DFT results

1. Ti2Hf(11-20) surface in P-6m2, thickness t = 11.6 Å: PW91 (remark: doubtful: it includes the strain energy of another functional's geometry) surface energy 2.04 J/m²
2. ordered W0.5Mo0.5(110) surface in Cmme, thickness t = 5.1 Å: DFT (LDA) work function 4.65 eV
3. HgCsSb in P6_3/mmc, Sn_Sb defect, doped with 25% tin: revPBE (remark: doubtful) net spin moment of the cell 0.443 μB, largest spin moment on one atom 0.380 μB
4. NbTaLi2O6 in R3: DFT (LDA) density 6.253 g/cm³, mean distance to the nearest neighbour 1.921 Å, lattice constant a 5.078 Å, lattice constant c 13.69 Å, mean distance from Nb to its 6 nearest neighbours 1.978 Å, mean distance from Ta to its 6 nearest neighbours 1.982 Å
5. lead(II) sulfite (PbSO3) in P2_1/m, (010) facet, thickness t = 5.3 Å: DFT-PBEsol ionization energy 6.19 eV
6. NbRb3O8 in I-42m, P_O defect (site 1 of 2), substituted fraction x = 1/16: WC computed widest gap near the Fermi level 0.937 eV, computed gap between filled and empty levels 0.937 eV
7. Nb2SrBaO6 in Fm-3m, La_Sr defect, substituted fraction x = 1/4: DFT-PBE lattice constant a 8.197 Å, mean distance from the doped site to its 12 nearest neighbours 2.860 Å, change in volume per atom 0.154 %
8. In5AlPAs5 in Pm: DFT-r2SCAN hole mass (harmonic mean over directions) 0.096 m_e, energy of mixing from In6PAs5 and Al6PAs5 in the Pm structure 13.34 meV/atom